DFT results

Al4P2AsSb (P3m1) / PET-OMat-S (machine-learned potential) / shear modulus (Hill average): 35.10 GPa / Young's modulus (Hill average): 89.34 GPa / elastic constant C11: 109.8 GPa / elastic constant C12: 41.71 GPa / elastic constant C13: 37.69 GPa / elastic constant C33: 138.0 GPa
TaWCN (Pmm2) / PET-OMat-S (machine-learned potential) / shear modulus (Hill average): 246.8 GPa / Young's modulus (Hill average): 603.2 GPa / Poisson's ratio (Hill average): 0.222 / longitudinal speed of sound in a polycrystal: 6.778 km/s / transverse speed of sound in a polycrystal: 4.050 km/s / elastic Debye temperature: 604.0 K